Calculated properties

[r²SCAN] CuLa2Zn in Pmm2: volume = 24.5 Å3/atom
[GGA-PBEsol] Ba2In2O5 in P2_1/c, at the lattice parameters of Ba2Bi2O5 (remark: without LO-TO splitting): highest-frequency Γ mode without LO–TO splitting = 623 cm⁻¹
[revPBE0] Ag2Ga2S3Te in C2, (010) plane strained biaxially by +0.75%: theoretical minimum direct energy gap = 2.601 eV, E_strained − E_unstrained = 0.542 meV/atom, average in-plane stress (tensile positive) = 0.473 GPa
[PET-OMat-S (machine-learned potential)] Hf2RuRh in P4/mmm: volume = 17.2 Å3/atom
[GGA-PBEsol] CaCu2Ga2Sr in P-3m1: theoretical bandgap = 0.00 eV
[vdW-DF3-opt1] SSeSi in C2/m, (001) plane strained biaxially by -1.5% (remark: doubtful: it relaxed to a cell whose proportions differ from the given one's by over 8%): volume = 24.9 Å3/atom
[HSE] HfN4Ta2Zr in Pmm2 (remark: doubtful: it includes the strain energy of another functional's geometry): formation energy = -1.47 eV per atom
[HSE] CoIrTa in P6_3/mmc: B0 = 312 GPa
[GGA-PBEsol] HgMgSe2 in I-42d, under uniaxial strain of +2% in the [001] direction: theoretical bandgap = 0.71 eV
[LDA] ScSn2 in Cmcm (remark: without LO-TO splitting): highest-frequency Γ mode without LO–TO splitting = 227 cm⁻¹
[r²SCAN] NiAs-type SnCu in P63/mmc: cell length a = 4.147 Å, c-axis lattice parameter = 5.008 Å, crystallographic density Dx = 8.116 g/cm³, mean nearest-neighbour distance = 2.603 Å, shortest interatomic distance involving Sn = 2.702 Å [observed: a = 4.2, c = 5.1 Å (NiAs type (B8))]
[HSE12s] HfN3V2 in P-6m2: theoretical bandgap = 0.00 eV
[PBEsol+U] BeCdSe4Zn2 in R3m: volume = 22.0 Å3/atom
[r²SCAN] B2CoMo2 in Immm, (001) plane strained biaxially by +0.5%: theoretical bandgap = 0.00 eV
[HSE] GaNbO4 in C2/m: theoretical bandgap = 5.12 eV
[RPA@r2SCAN] rhombohedral N3Na, relaxed from R3m: energy relative to the R-3m phase = 0.72 meV/atom